Computed values

At the DFT-r2SCAN level, rhombohedral Al3O3N (space group R-3m) shows a heat of formation of -2.79 eV/atom.